First-principles data

Calculations on tetragonal Mg$_{2}$PdY$_{3}$ (P4/mmm) with r2SCAN (remark: without LO-TO splitting) yield a highest zone-center phonon frequency of 233 cm-1.

Calculations on Zn4S3Se (P-4m2) with PBEsol (remark: without LO-TO splitting) yield a highest zone-center phonon frequency of 326 cm-1.